Q: What does PET-OMAD-S (machine-learned potential) give for SnLa4Te4 [C2/m]?
A: The volume is 38 Å³ per atom.